| compound | symmetry | case | method | remark | quadrupole coupling eQVzz/h of ¹¹⁵In [MHz] | field-gradient asymmetry η | net spin on the atom (in its Voronoi cell) [electrons] | net s spin on the atom (in its PAW sphere) [electrons] | net p spin on the atom (in its PAW sphere) [electrons] |
|---|---|---|---|---|---|---|---|---|---|
| bixbyite In2O3 | Ia-3 | Hf on In's site next to Zn on In's site, charge +1, spin 1/2, on the In site with 6 O at a mean 2.19 Å and the In site with 6 O at a mean 2.19 Å, about C1 symmetry, nucleus: In with 6 O at 2.16 to 2.24 Å, 2.24 Å from the atom with the most spin | DFT-HSE06 | a lower, rearranged state exists | 156 | 0.30 | -0.004 | -0.003 | -0.004 |